| Compound | Space group | System | Functional | Remark | Result |
|---|---|---|---|---|---|
| isolated neutral Ag–W diatomic system | - | lowest state found, a positive value means W is the positive end of the dipole | scalar-relativistic r2SCAN | - | dipole moment function μ(R) at R = 0.9 Å 3.01 D; dipole moment function μ(R) at R = 1 Å 3.10 D; dipole moment function μ(R) at R = 1.1 Å 3.14 D; dipole moment function μ(R) at R = 1.2 Å 1.22 D; dipole moment function μ(R) at R = 1.3 Å 1.47 D; dipole moment function μ(R) at R = 1.4 Å 2.65 D |
| native copper oxide modeled as Cu2O(100) with 5.6 bridging OH nm⁻² | - | reaction C4H12NSi* + H2O → C4H13NOSi + H* at a full inhibitor layer of bis(dimethylamino)dimethylsilane (bound by SiMe2(NMe2)2 + H* → SiC4H12N* + C2H7N; 1.4 per nm²), 1.43 nm² slab cell, gas phase at 10 Pa | transition-state theory on HSE06-D3(BJ)//r2SCAN+rVV10 | r2SCAN+rVV10 missed its lab check on layers' densities and losses; with estimated vibrations | log10 of net reaction events per site per second at 150 °C, disregarding competing reactions -15.3; log10 of net reaction events per site per second at 250 °C, disregarding competing reactions -12.3; log10 of net reaction events per site per second at 350 °C, disregarding competing reactions -10.3; log10 of net reaction events per site per second at 450 °C, disregarding competing reactions -8.8 |
| adsorbed AlH(CH3)2 on Al-terminated θ-CuAl2(001) | - | - | detailed balance with unit sticking on r2SCAN+rVV10//rev-vdW-DF2 | the same calculation in rev-vdW-DF2 missed its lab check on binding energies | log10(k_d/s⁻¹) for desorption at 200 °C -0.4; log10(k_d/s⁻¹) for desorption at 300 °C 2.6; log10(k_d/s⁻¹) for desorption at 400 °C 4.7 |
| dissociative electron attachment to gas-phase ZnCl(OAc) producing ZnCl⁻ and OAc | - | - | ωB97M-V//ωB97X-D3(BJ) | not checked against measurements | thermochemical onset at 0 K 2.27 eV |
| alpha-Al2O3 | - | substitutional cobalt impurity at the aluminum site, isotropic average, -1 charge state, 3 unpaired spins, electron-phonon scattering not included | HSE06 (partly with r2SCAN force constants) + T-matrix and Boltzmann transport | the same calculation in r2SCAN missed its lab check on dopants that give free carriers; the defect's scattering is probably a little low; leaves out scattering by the defect's spin or reorientation | threshold defect concentration (10% decrease in lattice thermal conductivity κ_lat, 300 K) 5.4e+19 per cm³ |
| 4-layer stack of InSe in AbbA BaaB AccA CaaC stacking | - | stacking listed bottom to top, anions in uppercase | rev-vdW-DF2 | not checked against measurements | lattice constant set equal to that of the freestanding monolayer 4.035 angstrom; interlayer adhesion energy per interface 15.62 meV/Å²; electrostatic potential jump from the vacuum below to the vacuum above -5.8 mV; vertical electric polarisation P_2D (upwards taken as positive) -0.051 pC/m |
| gaseous HfOBr | - | name: bromooxohafnium | ωB97X-D3(BJ) | - | ZPE 0.086 eV |
| diamond cubic Si | Fd-3m | Be on Si's site, charge -1, spin 1/2, about C3v symmetry, nucleus: Si with 4 Si at 2.36 to 2.38 Å, 5.77 Å from the atom with the most spin, mean of 3 alike | DD-PBE0 on HSE06 geometries | probably depends on the cell's size; the isotropic part lacks core polarization | ²⁹Si Fermi contact term -9.33 MHz; A_dip(²⁹Si) (A∥ = A_iso + 2A_dip) -4.46 MHz |
| amorphous In-Zn oxide (In:Zn = 1:5) | - | Zn atom (bonded to 4 O; 3.17 Å from the defect) at interstitial H (charge -1; as H on metal; nearest metals Zn at 1.6 Å, In at 2.1 Å, Zn at 2.6 Å, Zn at 3.2 Å and Zn at 3.2 Å) | LAK on r2SCAN geometries | such values missed their lab check; a learned potential made the glass; usually not the lowest form at this charge | ⁶⁷Zn NMR quadrupolar coupling parameter C_Q -23.2 MHz |
| gaseous InCl2(OH2) | - | name: aquadichloroindium | ωB97M-V//ωB97X-D3(BJ) | not checked against measurements | first vertical ionization energy 8.60 eV; adiabatic ionization potential 7.24 eV; vertical electron affinity 2.25 eV; adiabatic EA 3.17 eV; vertical photodetachment energy of the anion 3.99 eV |
| P1 Ta1 | #109 | freestanding [110]-oriented nanowire, 0.41 nm in diameter,, 4 atoms per unit cell, composition Ta2P2, T = 300 K, transport along the wire axis | RPBE on rescaled r2SCAN geometries | not checked against measurements | ballistic conductance 2.00 G₀; ballistic conductance per unit cross-sectional area 1.14 ×10¹⁵ S/m²; specific ballistic conductance (G/A) divided by its bulk value 21.3; relative conductivity σ/σ_bulk (constant-τ approximation, same τ for both) 30.5; relative contribution of the higher-conductance spin channel to the ballistic conductance 50 % |
| one Sn atom on free-standing pristine monolayer 1T-SnS2 | - | where it lands, in a periodic sheet of 48 atoms | r2SCAN+rVV10 | - | HOMO energy relative to the vacuum level on the atom's side -5.17 eV; lowest unoccupied eigenvalue aligned to the electrostatic vacuum potential on the atom's side -4.67 eV |
| amorphous SiO2 with 4.1 OH per nm² | - | reaction O-H* + Ru(EtCp)(NC4H4) → O-Ru(EtCp)* + pyrrole (Ru(EtCp)(NC4H4) = (ethylcyclopentadienyl)(pyrrolyl)ruthenium) at a full inhibitor layer of acetic acid (bound by AcOH + OH* → C2H3O2* + H2O; 3.4 per nm²), 1.45 nm² cell, gas at 10 Pa | transition-state theory on r2SCAN+rVV10 | not checked against measurements; from a constrained structure, not a true saddle; one patch of a glass that a learned potential made; the slab has a lower form; with estimated vibrations | Arrhenius activation energy of the surface reaction starting from the adsorbed state at 250 °C 2.34 eV; base-10 logarithm of the Arrhenius A factor for reaction from the adsorbed precursor state in s⁻¹ at 250 °C 11.8; log10 of the forward rate constant from the adsorbed state (s⁻¹) at 250 °C -10.8; lg(k_rev/s⁻¹), T = 250 °C 1.6; log10 of the fraction of impinging molecules that react at 250 °C -22.6 |
| an isolated pair of neutral Ag and In atoms | - | lowest electronic state found, relative to the separate atoms | scalar-relativistic MP2 | not checked against measurements | interaction energy at a separation of 0.9 Å 405.1 eV; interaction energy at a separation of 1 Å 261.7 eV; interaction energy at a separation of 1.1 Å 171.5 eV; interaction energy at a separation of 1.2 Å 112.5 eV; interaction energy at a separation of 1.3 Å 72.76 eV; interaction energy at a separation of 1.4 Å 46.41 eV |
| a-InZnO (In:Zn = 1:1) | - | O atom (bonded to 2 In and 2 Zn; 2.99 Å from the defect) at interstitial H (charge -1; as H on metal; nearest metals Zn at 1.7 Å, Zn at 1.8 Å, In at 2.2 Å, Zn at 3.3 Å and Zn at 3.3 Å) | HSE06 on r2SCAN geometries | such values missed their lab check; a learned potential made the glass; usually not the lowest form at this charge; includes a lasting rearrangement of the glass | C_Q (e²qQ/h) of ¹⁷O 2.95 MHz |
| clean Cu(111) | - | ordered monolayer of the thiol C6H6S (R-SH → RS* + ½ H2, R = phenyl), 4.55 molecules/nm², 2 per cell | optB88-vdW on rev-vdW-DF2 geometries | not checked against measurements; without the metal adatoms that real thiolates bind | per-molecule reaction energy ΔE_r (from the uncoated surface and gaseous reactant, ΔE_r < 0 favorable) -1.45 eV |